First-principles data

crystal, case, functional, remark, result
aqueous cleavage of the Sn-O bond of Sn(CH3)(OH)2-OSn(OH)2CH3 (a cluster model of a tin-oxo resist) by HF with H3O⁺, "reactants plus 3 explicit H2O, preformed etchant complex conc. 1 M, incoming group attaches to the metal first", PBE0-D3(BJ)/SMD//B3LYP-D4, "this method missed its lab check; the vibrations don't confirm a saddle; includes the metal's uptake of water; the metal may hold too few waters; forms with a further bridge, which can be much lower, were left out", free energy of TS1 (Sn–F formation with H transfer) relative to the isolated reactants at 25 °C -32.7 kJ mol⁻¹
aqueous Si–Si hydrolysis of the silicon model cluster Si(SiH3)(OH)2–SiH3, "pure water, 6 explicit water molecules added, via the associative pathway", ωB97M-V/SMD//B3LYP-D4, "this method missed its lab check; in ωB97M-V/SMD it lies below a neighboring minimum, so is no barrier from that side", free energy of TS1 (Si–O formation with H transfer) relative to the isolated reactants at 25 °C 70.5 kJ mol⁻¹
the aqueous oxidation of the Si-Si bond of SiH(SiH3)F-SiH3 (a cluster model of silicon) by H2O2 with HCl, "3 further explicit waters, etchant at 1 mol/L, its parts already together, multistep oxidation", ωB97M-V/SMD//B3LYP-D4, "this method missed its lab check; in ωB97M-V/SMD it lies below a neighboring minimum, so is no barrier from that side", free energy of TS1 (Si–O formation with H transfer) relative to the isolated reactants at 25 °C 59.0 kJ mol⁻¹
the aqueous cleavage of the Si-O bond of Si(GeH3)3-OH (a cluster model of SiGe) by acid hydrolysis with H3O⁺, "3 further explicit waters, etchant at 1 mol/L, associative path", LC-ωPBE-D3(BJ)/SMD//B3LYP-D4, "this method missed its lab check; in ωB97M-V/SMD it lies below a neighboring minimum, so is no barrier from that side; probably too high, as the hydronium must stay beside the bond", free energy of TS1 (Si–O formation with H transfer) relative to the isolated reactants at 25 °C 58.2 kJ mol⁻¹; G(TS2) − G(separated reactants) for Si–O bond breaking with H transfer at 25 °C 59.3 kJ mol⁻¹
cleavage of the Si–O bond by aqueous OH⁻ in the SiF3-OSiH3 cluster model of SiO2, "6 added explicit waters, c(etchant) = 1 mol/L, along the associative path", ωB97M-V/SMD//B3LYP-D4, "this method missed its lab check; no saddle was found, so a constrained structure stands in for it", free energy of TS1 (Si–O formation with H transfer) relative to the isolated reactants at 25 °C 29.2 kJ mol⁻¹
"breaking of the In-P bond in a cluster model of InP, In(OH)2(H2O)-PH2, on reaction with HCl in the aqueous phase", "reactants plus 3 explicit H2O, preformed etchant complex conc. 1 M, incoming group attaches to the metal first", PBE0-D3(BJ)/SMD//B3LYP-D4, this method missed its lab check; includes the metal's uptake of water; the metal may hold too few waters, Gibbs free energy of the first transition state (In-Cl bond formation and In-O bond cleavage) relative to the separated reactants at 25 °C -27.6 kJ mol⁻¹
"Si-H bond oxidation by H2O2 together with F⁻ in water, with the Si(SiH3)2(OH)-H cluster representing silicon", "nonconcerted oxidation, 3 additional explicit H₂O, 1 M preformed etchant complex", r2SCAN-D4/SMD//B3LYP-D4, "this method missed its lab check; in ωB97M-V/SMD it lies below a neighboring minimum, so is no barrier from that side", free energy of TS1 (Si–O formation with H transfer) relative to the isolated reactants at 25 °C 40.0 kJ mol⁻¹
H3PO4-mediated Si–N bond breaking with H3O⁺ participation in the Si(NH2)F2-N(SiH3)2 cluster model of SiN_x in aqueous media, "with 3 extra water molecules treated explicitly, 1 mol L⁻¹ preassembled etchant, via an associative pathway", PBE0-D3(BJ)/SMD//B3LYP-D4, "this method missed its lab check; no saddle was found, so a constrained structure stands in for it", Gibbs free energy change at 25 °C from the separated reactants to transition state 1 (Si-O bond-forming step) 11.4 kJ mol⁻¹
aqueous cleavage of the Ga-O bond of [Ga(OH)3-OSi(OH)3]⁻ (a cluster model of a silicate of Ga) by H2O2 (keeping its O-O bond), "with 3 extra explicit water molecules and 1 M etchant, route where the new group first attaches to the metal", r2SCAN-D4/SMD//B3LYP-D4, "this method missed its lab check; includes the metal's uptake of water; the metal may hold too few waters; forms with a further bridge, which can be much lower, were left out", free energy of TS1 (Ga–O formation with H transfer) relative to the isolated reactants at 25 °C 22.9 kJ mol⁻¹
aqueous cleavage of the Si-Si bond of SiH2-SiH2 in the ring SiH2(SiH2)5 (a cluster model of amorphous silicon) by HF, "3 added explicit waters, c(etchant) = 1 mol/L, along the associative path", LC-ωPBE-D3(BJ)/SMD//B3LYP-D4, "this method missed its lab check; in ωB97M-V/SMD it lies below a neighboring minimum, so is no barrier from that side", free energy of TS1 with respect to the isolated reactants at 25 °C (Si–F formation with 2 H transfers) 85.1 kJ mol⁻¹
aqueous cleavage of the Ge-Ge bond of Ge(OGeH3)(GeH3)2-GeH3 (a cluster model of germanium under its native oxide) by water, "pure water, 3 explicit water molecules added, via the associative pathway", PBE0-D3(BJ)/SMD//B3LYP-D4, "this method missed its lab check; in ωB97M-V/SMD it lies below a neighboring minimum, so is no barrier from that side", "free energy of TS1 (Ge–O formation with H transfer) relative to the isolated reactants at 25 °C 120.7 kJ mol⁻¹; relative Gibbs energy of the third transition state (hydrogen transfer, 25 °C, separated reactants = 0) 120.3 kJ mol⁻¹"
Si-H bond oxidation by H2SO5 in aqueous solution (Si cluster model Si(SiH3)F2-H), "nonconcerted oxidation, 3 additional explicit H₂O, 1 M preformed etchant complex", LC-ωPBE-D3(BJ)/SMD//B3LYP-D4, "this method missed its lab check; in ωB97M-V/SMD it lies below a neighboring minimum, so is no barrier from that side", free energy of TS1 (Si–O formation with H transfer) relative to the isolated reactants at 25 °C 49.8 kJ mol⁻¹
the aqueous oxidation of the Ge-Si bond of GeH(SiH3)F-SiH3 (a cluster model of SiGe) by HO2⁻, "3 further explicit waters, etchant at 1 mol/L, multistep oxidation", ωB97M-V/C-PCM//B3LYP-D4, "this method missed its lab check; no saddle was found, so a constrained structure stands in for it", Gibbs energy of the first transition state relative to the separated reactants (25 °C) 18.2 kJ/mol
the aqueous cleavage of the Si-O bond of SiH2(SiH3)-OH (a cluster model of silicon) by F⁻, "3 further explicit waters, etchant at 1 mol/L, associative path", LC-ωPBE-D3(BJ)/SMD//B3LYP-D4, this method missed its lab check, "Gibbs free energy change at 25 °C from the separated reactants to transition state 1 (Si-F bond-forming step) 55.8 kJ mol⁻¹; G_rel of the product complex (25 °C, reference: infinitely separated reactants) 93.5 kJ mol⁻¹"
the aqueous cleavage of the Ge-Ge bond of GeH(GeH3)2-GeH3 (a cluster model of germanium) by HF with H3O⁺, "3 further explicit waters, etchant at 1 mol/L, its parts already together, dissociative path", ωB97M-V/C-PCM//B3LYP-D4, this method missed its lab check, "Gibbs energy of the first transition state relative to the separated reactants (Ge-Ge breaks and 2 H transfers, 25 °C) 201.5 kJ/mol; free energy of the bond-cleaved intermediate (no replacement group bound) with respect to the isolated reactants at 25 °C 161.3 kJ mol⁻¹; G_rel of the product complex (25 °C, reference: infinitely separated reactants) 48.7 kJ mol⁻¹"
cleavage of the Si–C bond in SiF3-CH2CH2SiH3 (model cluster for SiC or SiCO) by aqueous OH⁻, "3 added explicit waters, c(etchant) = 1 mol/L, along the associative path", LC-ωPBE-D3(BJ)/SMD//B3LYP-D4, "this method missed its lab check; no saddle was found, so a constrained structure stands in for it", free energy of TS1 (Si–O formation with H transfer) relative to the isolated reactants at 25 °C 39.0 kJ mol⁻¹
"aqueous cleavage of the Ge-Ge bond of Ge(OH)-Ge at a corner of a ten-atom cage cut from germanium and capped with H, as on a (111) face (a cluster model of germanium) by F⁻", "3 additional explicit water molecules, 1 M etchant, direct pathway without adduct formation", LC-ωPBE-D3(BJ)/SMD//B3LYP-D4, "this method missed its lab check; no saddle was found, so a constrained structure stands in for it", G(TS1) − G(separated reactants) for Ge-F formation and Ge-Ge cleavage at 25 °C 140.2 kJ mol⁻¹
H3PO4-mediated Si–N bond cleavage in the SiF3-NHSi(OH)3 cluster model of SiN_x in water, "3 added explicit waters, c(etchant) = 1 mol/L, along the associative path", PBE0-D3(BJ)/SMD//B3LYP-D4, this method missed its lab check; the vibrations don't confirm a saddle, Gibbs free energy change at 25 °C from the separated reactants to transition state 1 (Si-O bond-forming step) 21.6 kJ mol⁻¹
cleavage of the Ge–Si bond by aqueous OH⁻ in the GeH2(SiH3)-SiH3 cluster model of SiGe, "no explicit water beyond the model, etchant concentration 1 mol·L⁻¹, direct mechanism, no adduct formed", ωB97M-V/SMD//B3LYP-D4, "this method missed its lab check; no saddle was found, so a constrained structure stands in for it; with so few waters the separated reactants lie too high, so the etchant seems too reactive", Gibbs free energy of the first transition state (Ge-O bond formation and Ge-Si bond cleavage) relative to the separated reactants at 25 °C 66.2 kJ mol⁻¹
splitting of the silicon model compound SiH(SiH3)F-SiH3 at the Si-Si bond by the NH2O⁻ anion in water, "3 added explicit waters, c(etchant) = 1 mol/L, along the associative path", ωB97M-V/C-PCM//B3LYP-D4, "this method missed its lab check; no saddle was found, so a constrained structure stands in for it", Gibbs free energy change at 25 °C from the separated reactants to transition state 1 (Si-O bond-forming step) 33.4 kJ mol⁻¹; Gibbs energy change from the separated reactants to transition state 2 (Si–Si bond scission) at 25 °C -5.0 kJ mol⁻¹
wet chemical oxidation of the Si-Si bond in silicon (cluster model SiF3-SiH2SiH3) by aqueous HO2⁻, "reactants plus 3 explicit H2O, etchant conc. 1 M, multistep oxidative route", r2SCAN-D4/SMD//B3LYP-D4, "this method missed its lab check; no saddle was found, so a constrained structure stands in for it", free energy of TS1 (Si–O formation with H transfer) relative to the isolated reactants at 25 °C 17.6 kJ mol⁻¹
NH4⁺-assisted Ge–Si cleavage by aqueous HF2⁻ in the Ge(SiH3)2(OH)-SiH3 model of SiGe, "1 M pre-complexed etchant, +3 explicit H2O, direct reaction, no adduct formed", ωB97M-V/SMD//B3LYP-D4, "this method missed its lab check; no saddle was found, so a constrained structure stands in for it; in ωB97M-V/SMD it lies below a neighboring minimum, so is no barrier from that side", Gibbs free energy of the first transition state (Ge-F bond formation and Ge-Si bond cleavage) relative to the separated reactants at 25 °C 154.6 kJ mol⁻¹
hydrolytic cleavage of the silicon–oxygen bond of the SiGe model compound SiH2(GeH3)-OH by H3O⁺ in aqueous acid, "3 added explicit waters, c(etchant) = 1 mol/L, along the associative path", DLPNO-CCSD(T)/CBS//B3LYP-D4 plus ωB97M-V/SMD solvation, "this method missed its lab check; in ωB97M-V/SMD it lies below a neighboring minimum, so is no barrier from that side; probably too high, as the hydronium must stay beside the bond", free energy of TS1 (Si–O formation with H transfer) relative to the isolated reactants at 25 °C 48.6 kJ mol⁻¹; G(TS2) − G(separated reactants) for Si–O bond breaking with H transfer at 25 °C 51.0 kJ mol⁻¹
acid attack by aqueous H3O⁺ on the silicon nitride model cluster Si(NHSiH3)(OH)2-NHSiH3 with hydrolysis of its Si–N bond, "3 added explicit waters, c(etchant) = 1 mol/L, along the associative path", ωB97M-V/C-PCM//B3LYP-D4, this method missed its lab check, Gibbs free energy change at 25 °C from the separated reactants to transition state 1 (Si-O bond-forming step) 37.1 kJ mol⁻¹; Gibbs free energy of the third intermediate (adduct) relative to the separated reactants at 25 °C 47.9 kJ mol⁻¹; Gibbs free energy of the fourth intermediate (adduct) relative to the separated reactants at 25 °C -13.3 kJ mol⁻¹